{"formula": "(101) surface of α-cristobalite SiO2 with a single-silanol density of 4.9 nm⁻²", "case": "surface O atom (bonded to Si, and to Sn of the adsorbate; 0.3 Å below the adsorbate-free surface's top heavy atom) beside the adsorbed product of the step O-SnCl* + Sb(SiMe3)3 → O-Sn(Sb(SiMe3)2)* + SiMe3Cl (earlier: SnCl2 binds at O-H and loses Cl as HCl), adsorbed at an areal density of 0.61/nm²", "xc": "r²SCAN ΔSCF on r²SCAN+rVV10 geometries", "remark": "its lab check passed, but had no case like this; the product may have lower forms", "initial-state part of the O 1s shift (relative to the substrate's own line) [eV]": -1.11}